Formula & System & Theory & Remark & Average bond length for the stretching mode [angstrom] & Cartesian IFC between the bonded atoms in the bond direction [eV/Å²] & Weight of the assigned motion in the band [%] \\
\hline
(101) surface of α-cristobalite SiO2 with 4.9 Q³ silanols/nm² & band of the Si-O stretch of O bonded to Si and Zr (mixed with the Zr-O stretch of O bonded to Si and Zr; one mode per cell) at the reacting site after the step O-SiMe3* + ZrCl4 → O-ZrCl3* + SiMe3Cl (earlier: SiMe3(NMe2) binds at O-H and loses NMe2 as HNMe2), simulation cell of 1.6 nm² & r²SCAN+rVV10 & the product may have lower forms & 1.624 & 22.5 & 49 \\